Computed values

At the PBEsol level, the titanium nickel silicide TiNiSi4 (R-3m) shows a C33 of 300.7 GPa, a C44 of 107.4 GPa, a νH of 0.263, a polycrystalline longitudinal sound velocity of 7.710 km/s, a vt (polycrystal) of 4.374 km/s and a Debye temperature from elastic constants of 594.6 K. According to PBEsol, the molybdenum ruthenium aluminum carbide Mo6RuAlC4 (P-6m2) has a C33 of 448.5 GPa, a C44 of 119.4 GPa, a νH of 0.292, a polycrystalline longitudinal sound velocity of 7.151 km/s, a vt (polycrystal) of 3.873 km/s and a Debye temperature from elastic constants of 562.2 K.